Computed values

Task: estimate the HSE06 result for monoclinic Rh$_3$CoCu$_6$Al$_2$ (space group Cm, No. 8).
Answer: magnetic moment 0.25 μB per atom

Q: What does BEEF-vdW give for trigonal Ba$_3$Mn$_2$FeO$_9$ (space group P3m1, No. 156) ((0001) plane strained biaxially by +1.5%)?
A: The magnetic moment is 0.27 μB per atom.